Calculated properties

compound & system & functional & remark & cumulative average reaction energy up to this coverage, starting from zero [eV] \\
\hline
GaN(10-10), with one NH2 on each top Ga and one H on each top N, after replacing 4.1 NH2 per nm² by Cl & reaction NH2(surface) + 1/2 Cl2(g) → Cl(surface) + 1/2 N2(g) + H2(g), 0.99 nm² cell & r2SCAN+rVV10 & not checked against measurements & -1.02 \\